Computed values

Calculations on tetragonal NbHfN (P4/nmm, #129) with r2SCAN yield a bulk elastic modulus of 220 GPa. With r2SCAN, we obtain for tetragonal AlAu2Pd2 (I4/mmm, #139) a bulk elastic modulus of 163 GPa. With r2SCAN, we obtain for tetragonal RhCrTa2 (P4/mmm, #123) a bulk elastic modulus of 246 GPa. With r2SCAN, we obtain for hexagonal InTaHf2C2 (P6_3/mmc, #194) a bulk elastic modulus of 173 GPa. With r²SCAN+rVV10, we obtain for rhombohedral HoRbSe2 (R-3m, #166) a bulk elastic modulus of 43 GPa. With r²SCAN+rVV10, we obtain for Tl2TeO3 (P21/c) a bulk elastic modulus of 26 GPa. With r²SCAN+U, we obtain for tetragonal Fe2Sr3O7 (I4/mmm, #139) a bulk elastic modulus of 139 GPa. Calculations on arsenopyrite-type RhSb2 with r2SCAN yield a bulk elastic modulus of 114 GPa. With r2SCAN, we obtain for Rh2Ga5 (C2/c) a bulk elastic modulus of 113 GPa. Calculations on triclinic C9H3F5O2 (P-1, #2) with r²SCAN+rVV10 yield a bulk elastic modulus of 14 GPa. With r2SCAN, we obtain for trigonal In2Ag2MgBa (P-3m1, #164) a bulk elastic modulus of 47 GPa. With r2SCAN, we obtain for MgZnSeS (P3m1) a bulk elastic modulus of 62 GPa. Calculations on monoclinic Cs2SiTe2S (C2/m, #12) with r²SCAN+rVV10 yield a bulk elastic modulus of 12 GPa. With r2SCAN, we obtain for PdCu2Zn (P4/mmm) a bulk elastic modulus of 160 GPa. With r²SCAN+rVV10, we obtain for tetragonal BiMnCs (P4/nmm, #129) a bulk elastic modulus of 20 GPa. With r2SCAN, we obtain for orthorhombic SnIr6Mg5 (Cmmm, #65) a bulk elastic modulus of 171 GPa. With r2SCAN, we obtain for tetragonal Sc4Sb2N (I4/mmm, #139) a bulk elastic modulus of 92 GPa. Calculations on tetragonal GaPd5Mn (P4/mmm, #123) with r2SCAN yield a bulk elastic modulus of 150 GPa. With r2SCAN, we obtain for tetragonal In8CoTm2 (P4/mmm, #123) a bulk elastic modulus of 68 GPa. With r2SCAN, we obtain for Mg4GaSn5 (P4/mmm) a bulk elastic modulus of 50 GPa. With r2SCAN, we obtain for rhombohedral Sr6CaZrB6O18 (R-3, #148) a bulk elastic modulus of 66 GPa. Calculations on L21 AlPd2Sc with r2SCAN yield a bulk elastic modulus of 143 GPa. With r²SCAN+U, we obtain for CaFe2O4-type Co2CaO4 a bulk elastic modulus of 216 GPa. With r²SCAN+U, we obtain for rhombohedral Mo2VTiO6 (R3, #146) a bulk elastic modulus of 194 GPa.